First-principles data

r²SCAN predicts that a Ga atom (bonded to 4 O; 2.67 Å from the defect) at an O vacancy (charge +2; the missing O was bonded to 1 In, 1 Ga and 2 Zn; nearest metals Zn at 2.2 Å, In at 2.5 Å, Ga at 2.7 Å, Zn at 3.0 Å and In at 3.5 Å) in InGaZnO4 quenched into the amorphous state at 3 K ps⁻¹ (remark: not checked against measurements; a learned potential made the glass; includes a lasting rearrangement of the glass; without the cell's charged background, about 0.2 eV higher per unit of positive charge; with the core hole its sign may differ) has an initial-state gallium 1s core-electron binding energy minus its mean value in the film without defects of 0.33 eV and a Ga 1s BE shift (initial state only, same atom, defective minus pristine) of 0.45 eV.